Compound & Symmetry & System & Functional & Remark & Isotropic ¹⁷⁷Hf hyperfine coupling a [MHz] & Axial ¹⁷⁷Hf hyperfine coupling b (A∥ = a + 2b) [MHz] \\
\hline
monoclinic hafnia & P2_1/c & complex formed by a S-for-O substitution and a La-for-Hf substitution, charge 0, spin 1/2, on the O site with 3 Hf at a mean 2.08 Å, about C1 symmetry, nucleus: Hf with 7 O at 2.05 to 2.26 Å and 1 S at 2.74 Å, 2.74 Å from the atom with the most spin & r²SCAN on HSE06 geometries & this charge is never the stable one; the isotropic part lacks core polarization & -10.8 & 0.30 \\